When one impact of a neutral 25 eV Xe atom on F-terminated Si(100)-(2×1) (one F per dimer atom) (normal incidence, b = 1.31 Å and 0.63 Å to Si atoms at 2.5 Å and 3.9 Å below the top respectively, T_s = 0 K, depth counted from the highest atom of the host, positive below) is calculated with r2SCAN molecular dynamics (remark: one trajectory, not a mean), the distance from the projectile to its nearest atom (at 675.1 fs) is 3.16 Å.

When one impact of a neutral 25 eV Kr atom on amorphous SiO2 with 1.4 free OH groups per nm² (θ = 0° from the surface normal, impact parameter b = 0.34 Å (O, depth 0.6 Å) and 1.46 Å (Si, depth 1.2 Å), T_slab = 0 K, depth = 0 at the topmost host atom, negative above) is calculated with r2SCAN molecular dynamics (remark: one trajectory, not a mean; a learned potential made the glass), the distance from the projectile to its nearest atom (at 59.7 fs) is 2.13 Å, the distance from the projectile to its nearest atom (at 79.2 fs) is 2.33 Å, the distance from the projectile to its nearest atom (at 149.7 fs) is 3.32 Å, the distance from the projectile to its nearest atom (at 250.2 fs) is 2.64 Å, the distance from the projectile to its nearest atom (at 398.7 fs) is 2.75 Å and the distance from the projectile to its nearest atom (at 560.7 fs) is 2.84 Å.

When one impact of a neutral 25 eV Ar atom on (0001) face of ruthenium, initially clean, with 15.9 O per nm² added (normal incidence, b(O) = 0.79 Å and b(Ru) = 0.77 Å, with O 1.2 Å above the top and Ru at it, T_s = 0 K, depth counted from the highest atom of the host, positive below) is calculated with r2SCAN molecular dynamics (remark: one trajectory, not a mean), the distance from the projectile to its nearest atom (at 56.9 fs) is 2.52 Å, the distance from the projectile to its nearest atom (at 71.9 fs) is 2.77 Å, the distance from the projectile to its nearest atom (at 86.9 fs) is 3.21 Å and the distance from the projectile to its nearest atom (at 101.7 fs) is 3.81 Å.

We ran r2SCAN molecular dynamics on one impact of a neutral 50 eV Ar atom on rearranged amorphous Al2O3 with F (impinging along the normal 0.1 Å from the top atom (F), path 0.07 Å from F raised 1.3 Å above the top and 0.98 Å from Al at the top, 0 K substrate, depth positive below the host's top atom, negative above) (remark: one trajectory, not a mean; a learned potential made the glass) and found that its distance from the projectile to its nearest atom (at 38.6 fs) is 2.80 Å, its distance from the projectile to its nearest atom (at 56.5 fs) is 2.33 Å, its distance from the projectile to its nearest atom (at 107.3 fs) is 2.57 Å, its distance from the projectile to its nearest atom (at 198 fs) is 2.58 Å, its distance from the projectile to its nearest atom (at 278.7 fs) is 3.36 Å and its distance from the projectile to its nearest atom (at 332.7 fs) is 3.97 Å.